Calculations on CuAgZnSiSe4 (I-4) with MS2 (remark: doubtful: it includes the strain energy of another functional's geometry) yield an alloy formation enthalpy from the I-42m parent compounds Cu2ZnSiSe4 and Ag2ZnSiSe4 of 9.736 meV atom⁻¹.